DFT (PBEsol) predicts that zinc blende Ga0.75Sc0.25N with O on 12.5% of the anion sites and compensating vacancies on 4.17% of the cation sites (relaxed lattice parameters and positions (zero stress), one Ga34Sc12N42O6 SQS, no configurational averaging) (remark: not checked against measurements) has a lattice constant a of 4.583 Å.
RPBE//rev-vdW-DF2 predicts that CH2C(C)CC(CH)CH adsorbed on Ru(10-15) (remark: the same calculation in rev-vdW-DF2 missed its lab check) has a formation energy with CH4(g) and H2(g) as reference states of 9.86 eV.
HSE06 on r2SCAN geometries predicts that a Ga atom (bonded to 4 O; 3.91 Å from the defect) at an O vacancy holding one H (charge -1; as H on metal; the missing O was bonded to 2 In, 1 Ga and 1 Zn; nearest metals Ga at 1.8 Å, Zn at 1.9 Å, In at 2.3 Å, In at 3.5 Å and In at 3.6 Å) in a-InGaZnO4 (cooling rate 270 K/ps) (remark: such values missed their lab check; a learned potential made the glass; metals trap two of the electrons, and in HSE06 such forms are almost never as stable as charge +1; includes a lasting rearrangement of the glass) has a quadrupole interaction constant C_Q of the ⁷¹Ga nucleus of 18.5 MHz.
DFT (PBEsol) gives the Ruddlesden-Popper phase Sr2TiO4 with 2 La-for-Sr and 2 Al-for-Ti substitutions per 4 formula units (lowest arrangement found, stress-free, space group Pmma, the ideal Ruddlesden-Popper cell's axes a ≤ b) (remark: the same calculation in PBEsol on the r2SCAN+rVV10 structure missed its lab check) an optical dielectric constant along the a axis of 4.58, a b-axis optical permittivity of 4.58 and a c-axis electronic dielectric constant of 4.58.
B2GP-PLYP-D3(BJ)//ωB97X-D3(BJ) predicts that cleavage of the HfCl–H bond in gas-phase HfHCl (remark: not checked against measurements; spin-contaminated) has a BDE at 0 K of 2.78 eV.
harmonic transition-state theory on RPBE//rev-vdW-DF2 predicts that the dissociation of adsorbed HCl into adsorbed Cl and H on Mo(110) with 8.0 preadsorbed N atoms per nm² (surface cell area 1.12 nm²) (remark: an adsorbed state may be short-lived) has a log10 of the rate constant of the forward reaction in s⁻¹ at 200 °C of 3.8, a log10 of the rate constant of the forward reaction in s⁻¹ at 300 °C of 5.2 and a log10 of the rate constant of the forward reaction in s⁻¹ at 400 °C of 6.3.
scalar-relativistic LDA gives the La + Os system (two neutral atoms in free space) (lowest-energy electronic solution found, vs. two non-interacting atoms) (remark: not checked against measurements) a pair potential V(r) at r = 0.4 Å of 8926.6 eV, a pair potential V(r) at r = 0.45 Å of 6204.5 eV, a pair potential V(r) at r = 0.5 Å of 4461.6 eV, a pair potential V(r) at r = 0.6 Å of 2448.8 eV, a pair potential V(r) at r = 0.7 Å of 1395.7 eV and a pair potential V(r) at r = 0.8 Å of 826.3 eV.
rev-vdW-DF2//r2SCAN+rVV10 gives the etch step (*O)2Si(CH3)2 + HF(g) + NH3(g) → (*O)2SiF(CH3) + CH4(g) + NH3(g) (HF replacing CH3, with NH3 as the proton's relay) on amorphous SiO2 with a surface Si-CH3 density of 4.1 nm⁻² (Si site, starting coordination 2 O (1.64, 1.65 Å) + 2 C (1.84, 1.85 Å), rupture of the 1.84 Å bond, lateral cell area 1.45 nm²) (remark: not checked against measurements; one patch of a glass that a learned potential made; one site of one small amorphous model) an E_coads (both molecules before reaction, negative when bound) of -1.08 eV and a reaction energy E_rxn (separated reactants to separated products, best of the sites sampled) of -2.22 eV.